Relaxed structures from a DFT study of the gas-phase addition MoO2(acac)2 + NH3 → Mo(NH2O)(acac)2(OH); acac: acetylacetonate

They can include metastable forms and fragments. Learned potentials proposed many of the starting structures.

A free molecule (10 C, 17 H, 1 Mo, 1 N and 6 O atoms, triplet), relaxed in ωB97X-D3(BJ):
35
pbc="F F F"
Mo 0.297 -1.016 -0.647
C -2.18 0.084 2.789
H -2.021 0.073 3.875
H -2.401 1.11 2.458
H -3.057 -0.535 2.541
C -0.989 -0.43 2.019
O -1.126 -0.409 0.754
C 0.142 -0.881 2.723
H 0.098 -0.83 3.811
C 1.317 -1.408 2.157
C 2.433 -1.867 3.062
H 3.352 -1.32 2.801
H 2.623 -2.936 2.878
H 2.205 -1.716 4.125
O 1.547 -1.548 0.914
C 0.985 3.326 -0.469
H 2.079 3.29 -0.592
H 0.781 3.459 0.604
H 0.582 4.178 -1.032
C 0.407 2.004 -0.916
O 0.811 0.998 -0.258
C -0.509 1.983 -1.988
H -0.752 2.942 -2.445
C -1.157 0.852 -2.509
C -2.139 1.021 -3.643
H -1.798 0.422 -4.502
H -2.254 2.068 -3.95
H -3.116 0.619 -3.332
O -1.009 -0.351 -2.113
N 1.628 -2.089 -1.856
H 2.449 -2.525 -1.447
H 1.306 -2.548 -2.703
O 1.762 -0.726 -1.993
O -0.671 -2.716 -0.535
H -1.624 -2.577 -0.581

A free molecule (10 C, 17 H, 1 Mo, 1 N and 6 O atoms, singlet), relaxed in ωB97X-D3(BJ):
35
pbc="F F F"
Mo 1.331 0.461 -0.498
C 0.02 3.144 2.675
H -0.951 3.566 2.964
H 0.742 3.957 2.506
H 0.412 2.526 3.499
C -0.059 2.296 1.429
O 1.059 1.826 1.044
C -1.308 2.105 0.81
H -2.162 2.595 1.278
C -1.559 1.396 -0.382
C -2.965 1.367 -0.935
H -3.69 1.873 -0.283
H -3.267 0.319 -1.083
H -2.968 1.851 -1.924
O -0.699 0.762 -1.068
C 0.552 -3.35 -2.496
H 0.071 -2.884 -3.371
H 1.593 -3.577 -2.773
H 0.029 -4.283 -2.246
C 0.551 -2.368 -1.352
O 1.151 -1.269 -1.587
C -0.069 -2.695 -0.138
H -0.562 -3.663 -0.049
C -0.039 -1.849 0.979
C -0.681 -2.266 2.278
H 0.089 -2.304 3.064
H -1.414 -1.5 2.573
H -1.176 -3.243 2.206
O 0.518 -0.705 0.994
N 2.207 1.165 -2.24
H 3.223 1.136 -2.299
H 1.727 1.159 -3.134
O 1.765 2.162 -1.405
O 3.18 0.089 0.013
H 3.352 0.202 0.955

An intermediate (10 C, 17 H, 1 Mo, 1 N and 6 O atoms, singlet), relaxed in ωB97X-D3(BJ):
35
pbc="F F F"
Mo -1.509 0.806 0.149
C 0.268 -1.023 -3.41
H -0.309 -0.463 -4.162
H 0.38 -2.065 -3.735
H 1.258 -0.547 -3.34
C -0.426 -0.89 -2.074
O -0.522 0.298 -1.649
C -0.885 -2.068 -1.435
H -0.703 -2.999 -1.972
C -1.537 -2.194 -0.2
C -1.917 -3.575 0.282
H -1.417 -3.769 1.244
H -3.002 -3.603 0.461
H -1.645 -4.365 -0.43
O -1.859 -1.251 0.599
C 1.191 4.182 -0.445
H 0.811 4.362 -1.462
H 0.697 4.905 0.222
H 2.276 4.35 -0.424
C 0.816 2.782 -0.02
O -0.419 2.526 -0.031
C 1.831 1.871 0.367
H 2.862 2.223 0.314
C 1.608 0.583 0.856
C 2.786 -0.264 1.285
H 2.788 -1.194 0.695
H 2.667 -0.549 2.343
H 3.749 0.25 1.159
O 0.461 0.028 0.985
O -3.051 1.065 -0.401
O -1.671 1.239 2.196
N -1.448 0.06 2.897
H -2.09 -0.678 2.581
H -0.495 -0.267 2.655
H -1.544 0.23 3.899
